Simulation summary

W6C5 (No. 12); WC; D(E) averaged from about 0.4 eV below to about 0.4 eV above EF 0.346 states/eV per atom
VFe2Sn (No. 139), biaxial ε∥ = +1%, (100) plane; GGA-PBE; D(E) averaged from about 0.4 eV below to about 0.4 eV above EF 0.774 states/eV per atom; maximum local spin moment 1.504 Bohr magnetons; E(ε) − E(0) 2.340 meV atom⁻¹; average of the two in-plane principal stresses (tension taken as positive) 2.823 GPa
HfTaC2 (No. 6); rev-vdW-DF2; D(E) averaged from about 0.4 eV below to about 0.4 eV above EF 0.255 states/eV per atom
Ti5NbN6 (No. 164), under uniaxial strain of +2.25% in the [1-100] direction; r²SCAN; D(E) averaged from about 0.4 eV below to about 0.4 eV above EF 0.436 states/eV per atom; E(ε) − E(0) 6.228 meV atom⁻¹; σ (uniaxial, tension positive) 9.118 GPa